Simulation summary

1. dissociative electron attachment to gas-phase InF(OH) yielding F⁻ and In(OH): CCSD(T)//ωB97X-D3(BJ) (remark: not checked against measurements) thermodynamic threshold energy at 0 K -0.55 eV
2. gas-phase dissociative electron attachment e⁻ + 1,4-C6H4(NH2)2 → C6H6N (SMILES Nc1cc[c]cc1) + NH2⁻, parent molecule: 1,4-diaminobenzene: ωB97M-V//ωB97X-D3(BJ) (remark: not checked against measurements) thermodynamic threshold energy at 0 K 3.79 eV
3. bixbyite In2O3, Se_O center, charge +2, atom: O with 1 Se at 1.84 Å and 2 In at 2.26 Å, 1.8 Å from the defect: PBEsol ΔSCF on r2SCAN geometries (remark: such values missed their lab check) ΔBE(O 1s) vs. defect-free bulk 1.97 eV
4. a-Al2O3 slab with 7.2 surface OH per nm², reaction Hacac → acac* + H* (by O-H scission; Hacac = acetylacetone (enol)), 1.11 nm² cell, gas at 10 Pa: transition-state theory on rev-vdW-DF2//r2SCAN+rVV10 (remark: this method missed its lab check on sticking probabilities; a lower path may exist; one patch of a glass that a learned potential made; the product can fall back, so it assumes a further step that takes 1 s; the slab has a lower form; with estimated vibrations) log10 of the net turnover frequency in s⁻¹ at 150 °C, neglecting competing reactions -3.8, log10 of the net turnover frequency in s⁻¹ at 250 °C, neglecting competing reactions -5.8, log10 of the net turnover frequency in s⁻¹ at 350 °C, neglecting competing reactions -7.3, log10 of the net turnover frequency in s⁻¹ at 450 °C, neglecting competing reactions -8.3
5. TiC in Fm-3m, silver diffusion via vacancies, on C's site, paired with a vacancy of C, rich limits set by the pure elements or spontaneous vacancies, ignoring other compounds: r²SCAN (remark: this method missed its lab check; diffusion in real samples may be far faster) Ti-rich activation energy for diffusion via equilibrium vacancies 3.00 eV, C-rich activation energy for diffusion via equilibrium vacancies 3.80 eV
6. isolated copper adatom on a two-layer pseudomorphic copper film on the (111) surface of rhodium: PBEsol (remark: the added element's arrangement is assumed) shortest adatom–Cu bond length at the saddle point of the hop with the lowest activation energy 2.29 Å, transition-state height above the clean surface's topmost atom, for the lowest-barrier hop 1.68 Å, Bader partial charge at the lowest-barrier hop's transition state -0.02 e, size of the adatom's Hirshfeld spin moment at the activated state of the easiest hop 0.00 Bohr magnetons
7. non-crystalline In–Ga–Zn oxide with [In]:[Ga]:[Zn] = 2:3:1, In atom (neighbours O at 2.07, 2.08, 2.11, 2.14 and 2.19 Å; nearest metal Ga at 3.14 Å; 5.97 Å from the defect) at an O vacancy holding one H (charge 0; as H on metal; the missing O was bonded to 1 In and 2 Ga; nearest metals In at 2.0 Å, Zn at 2.2 Å, In at 3.1 Å, Ga at 3.2 Å and Ga at 3.2 Å): r²SCAN (remark: a learned potential made the glass; this form is never the stable one in HSE06) site-projected s spin magnetisation (PAW sphere) 0.001 electrons, p-projected spin density integrated over the atomic PAW sphere -0.002 electrons, d spin density integrated over the atom's PAW sphere 0.000 electrons
8. two-atom system of uncharged N and Rb in free space, lowest electronic state found, the interaction energy over the bare nuclei's repulsion: scalar-relativistic r2SCAN (remark: not checked against measurements) screening function at an interatomic distance of 1 Å 0.0115, screening function at an interatomic distance of 1.1 Å 0.00757, screening function at an interatomic distance of 1.2 Å 0.00498, screening function at an interatomic distance of 1.3 Å 0.00332, screening function at an interatomic distance of 1.4 Å 0.00225, screening function at an interatomic distance of 1.5 Å 0.00157
9. Si(100) (2×1) dimer surface, one OH and one H per dimer, OH on the same-side atom of successive dimers, reaction O-H* + O-HfCl3* → (O)2HfCl2* + HCl (later ligand exchange; following O-H* + HfCl4 → O-HfCl3* + HCl; the grafted Hf is bonded to one O and one OH of the surface), 1.18 nm² cell: rev-vdW-DF2//r2SCAN+rVV10 (remark: not checked against measurements) energy change of reaction, final state = separated products 0.69 eV, pre-desorption reaction energy (to adsorbed products) 0.27 eV, desorption energy of the gaseous product 0.42 eV
10. a free-standing (110) film of 8 cation layers cut from monoclinic (P21/c) HfO2, with 1 × (O replaced by NH) on each face per 38 Å² cell: HSE06 on r2SCAN+rVV10 geometries (remark: not checked against measurements; sensitive to the arrangement of H; the k-mesh can miss a band edge) ionisation energy I (mean of top and bottom faces) 6.07 eV, electron affinity χ (two-surface average) 1.30 eV, calculated bandgap (counting any surface states) 4.77 eV
11. amorphous In-Ga-Zn oxide (In:Ga:Zn = 2:2:1), O atom (bonded to 2 In and 1 Ga; 3.05 Å from the defect) at interstitial H (charge -1; as H on metal; nearest metals Zn at 1.6 Å, In at 2.0 Å, In at 3.3 Å, Ga at 3.4 Å and In at 3.6 Å): LAK on r2SCAN geometries (remark: such values missed their lab check; a learned potential made the glass; usually not the lowest form at this charge; includes a lasting rearrangement of the glass) ¹⁷O quadrupolar coupling constant C_Q 5.63 MHz
12. polar Pca2₁ HfO2 with cation-site fractions of 6.25% Sc and 6.25% Ta, stress-free, one quasi-random Hf28Sc2Ta2O64 cell, single domain, axis 1 the long one and 3 along the polarization as counted from fluorite: r2SCAN+rVV10 (remark: not checked against measurements) C44 97 GPa, C55 98 GPa, C66 140 GPa
13. hydroxylated monoclinic ZrO2(-111), with 4.5 bridging OH per nm², reaction aniline → NHPh* + H* (by N-H scission), 1.33 nm² cell: rev-vdW-DF2//r2SCAN+rVV10 (remark: not checked against measurements) adsorbed-product state energy with respect to the isolated reactants -0.61 eV
14. wurtzite Al0.67Sc0.33N alloyed with Ca at 8.33% of the metal sites and O at 8.33% of the non-metal sites, stress-free, one quasi-random Al28Sc16Ca4N44O4 cell, single domain: PBEsol (remark: not checked against measurements) C11 255 GPa, C12 142 GPa, C13 127 GPa, C33 176 GPa, C44 86 GPa
15. CpH adsorbed on Sc/Si-terminated ScSi(010) (axes c < a < b): rev-vdW-DF2 ΔE_ZPE,ads -0.06 eV, net Bader charge of the adsorbate -1.14 e, work function change upon adsorption at one adsorbate per 1.16 nm² 0.02 eV, wavenumber of the stiffest harmonic adsorbate mode 3015 cm-1
16. Mo in Im-3m, in tension along [221], other stresses relaxed: r²SCAN (remark: not checked against measurements; approximate; only a few wavevectors were tested) σ_true at first loss of stability (by phonon softening) 32.5 GPa, tensile ε_eng at instability onset 21.1 %
17. Y-doped layered hexagonal GaN (33.3% of cation sites, layers held flat), clamped to the wurtzite phase's (0001) plane at -2% biaxial strain, one quasi-random Ga32Y16N48 cell: r²SCAN (remark: not checked against measurements) energy relative to the wurtzite film 386.3 meV per formula unit
18. NiSi2 in Fm-3m, C randomly substituted for Si, 12.1 per 100 lattice sites, or 18% of the Si sites, atoms at rest, averaged over directions: r2SCAN + Kubo-Greenwood on PBEsol geometries (remark: not checked against measurements; the lattice partly rebuilt itself on relaxing; a cell changed shape, which a film might not allow; not fully relaxed) electrical resistivity in the T → 0 limit 202 micro-ohm cm, residual resistivity per unit defect concentration 17 μΩ cm per % of sites
19. Cd-substituted perovskite SrTiO3 (1 Cd on Sr sites per 8 formula units), stress-free, space group C2, pseudocubic axes a ≤ b ≤ c: r2SCAN+rVV10 (remark: this method missed its lab check; functionals disagree on whether it's polar; the cell is polar, so this may be a frozen ferroelectric's response; omits the quantum motion that keeps real SrTiO3 non-polar) wavenumber of the soft transverse optical phonon polarised along a 55 cm-1, frequency of the soft mode polarized along b 55 cm-1, soft-mode frequency along the c axis 55 cm-1, soft-mode share of the a-axis lattice permittivity 0.20, proportion of the ionic dielectric response along b arising from the soft phonon 0.20, fractional soft-mode contribution to ε_ion along c 0.41
20. Ti2Sn3 in Cmce, r2SCAN structure, axes a < c < b: LAK product of bulk resistivity and electron mean free path for current along a, with constant mean free path 34.2 ×10⁻¹⁶ Ω m², (ρ₀λ)_b, constant mean free path 55.2 ×10⁻¹⁶ Ω m², resistivity–mean free path product for transport along c, constant-λ approximation 25.0 ×10⁻¹⁶ Ω m², product of bulk resistivity and electron mean free path ρ_0λ (constant λ, conductivity averaged over directions) 34.3 ×10⁻¹⁶ Ω m²
21. the gas-phase dissociation SiPh(OMe)⁺ → Si(OMe) + Ph⁺: ωB97M-V//ωB97X-D3(BJ) (remark: not checked against measurements) energy change on dissociation at 0 K 4.09 eV
22. non-crystalline In–Ga–Zn oxide with [In]:[Ga]:[Zn] = 10:1:1, O atom (bonded to 3 In and 1 Zn at 2.11 to 2.18 Å), defect-free, quenched sample 1: LAK on r2SCAN geometries (remark: such values missed their lab check; a learned potential made the glass) ¹⁷O quadrupolar coupling constant C_Q 1.56 MHz
23. antipolar orthorhombic (Pbca) Hf0.5Zr0.5O2 with Si on 6.25% of the cation sites, clamped to the polar phase's (001) plane at -1% biaxial strain, in its own lowest orientation, one quasi-random Hf15Zr15Si2O64 cell: r2SCAN+rVV10 (remark: not checked against measurements) calculated bandgap (counting any defect levels) 4.14 eV
24. solution-phase equilibrium [VO2F(OH)]⁻ ⇄ [VO3F]²⁻ + H⁺ (solvent: water): ωB97M-V/SMD//B3LYP-D4 with 12 explicit outer waters plus a DLPNO-CCSD(T) correction found without them (remark: the same calculation in ωB97M-V/SMD missed its lab check; the method's mean absolute error on like measurements is 1.9 log units; a large T1 diagnostic) ionisation constant pKa at 25 °C 7.8
25. Ge(100) (2×1) dimer surface, one OH and one H per dimer, OH on the same-side atom of successive dimers, reaction O-H* + MoO2Cl2 → O-MoO2Cl* + HCl (first ligand exchange), 1.28 nm² cell: RPBE//r2SCAN+rVV10 (remark: r2SCAN+rVV10 missed its lab check on barriers) forward reaction barrier from the adsorbed state 0.72 eV, TS energy vs. separated reactants 0.81 eV, energy barrier of the reverse surface reaction, from adsorbed products 0.28 eV, E_a,overall incl. desorption (largest energy increase from any state to a later one) 0.81 eV
26. gaseous PtH⁺, singlet, cation of: platinum monohydride: ωB97X-D3(BJ) (remark: the ion may have a lower form) zero-point energy 0.155 eV, ω_e 2493 cm-1
27. amorphous form of InGaZnO4, Zn atom (bonded to 4 O; 2.52 Å from the defect) at an O vacancy holding one H (charge -1; as H on metal; the missing O was bonded to 3 In; nearest metals In at 1.9 Å, In at 2.0 Å, In at 2.2 Å, Zn at 3.0 Å and In at 3.1 Å): r²SCAN (remark: not checked against measurements; a learned potential made the glass; it may ionize in a larger cell; metals trap two of the electrons, and in HSE06 such forms are almost never as stable as charge +1; without the cell's charged background, about 0.2 eV higher per unit of positive charge; with the core hole its sign may differ) initial-state Zn 1s binding energy relative to the average for zinc in the defect-free film 0.21 eV, initial-state chemical shift of the Zn 1s XPS binding energy from the same atom's defect-free value 0.13 eV
28. substitutional fluorine impurity (F_O) in amorphous In-Ga-Zn-O of composition In:Ga:Zn = 1:3:2, at an O site originally bonded to Ga at 1.85 Å, In at 2.09 Å, In at 2.09 Å: HSE06 (relaxed in HSE06) (remark: a learned potential made the glass; not checked against measurements; one site in one model) (1+/1-) CTL below the CBM -0.18 eV
29. C(0001) (graphite), one impact of a neutral 42 eV Ar atom, incident along the normal, aimed at a point 0.1 Å from the highest C atom, on a line that passes 0.10 Å from C at the top and 1.36 Å from C at the top, slab at 0 K, depths below the host's highest atom, negative above it: r2SCAN molecular dynamics (remark: one trajectory, not a mean) kinetic energy (KE) of the bombarding particle after 0.9 fs 42.03 eV, kinetic energy (KE) of the bombarding particle after 5.5 fs 41.79 eV, kinetic energy (KE) of the bombarding particle after 10.1 fs 39.65 eV, kinetic energy (KE) of the bombarding particle after 15 fs 30.16 eV, kinetic energy (KE) of the bombarding particle after 19.8 fs 14.13 eV, kinetic energy (KE) of the bombarding particle after 22.3 fs 7.32 eV
30. ZnI2 in I41/acd: rev-vdW-DF2 (remark: not checked against measurements) ΔH_f(298 K) from Zn(s) and I2(g, 1 bar), harmonic approximation -0.834 eV/atom
31. amorphous Al2O3 on an amorphous InGaZnO4 substrate, Al atom (bonded to 4 O at 1.75 to 1.84 Å; 2.3 Å from the defect's centre; 0.7 Å into the amorphous Al2O3 from the interface) at an O vacancy (charge 0; 0.4 Å into the amorphous Al2O3 from the interface) in a stack: HSE06 ΔSCF (remark: atoms' shifts narrowly missed their lab check; one small model of the interface; includes a wider rearrangement of the stack; the frozen core made Al's shifts 12% off in test molecules) ΔE_B(Al 2p) relative to the same atom in the defect-free system -0.24 eV
32. amorphous MoO3, OH coverage 4.1 nm⁻² (native MoOx model), reaction [C2H3O2]* + HfCl4 → Cl* + [C2H3O2]HfCl3* at a full inhibitor layer of acetic acid (bound by AcOH + OH* → C2H3O2* + H2O; 4.1 per nm²), 1.46 nm² cell: ωB97M-V//r2SCAN+rVV10 (remark: not checked against measurements; a lower path may exist; a structure isn't fully relaxed; from a constrained structure, not a true saddle; one patch of a glass that a learned potential made; other bonds change too; the reference layer relaxed to a lower form) apparent activation energy relative to the separated reactants -0.48 eV, transition-state energy relative to the adsorbed state 0.82 eV